Computed values

r2SCAN meta-GGA gives the (110) facet of Sc4InN5 [I4/mmm, tetragonal] (9.1 Å thick film) an ionization potential of 3.95 eV.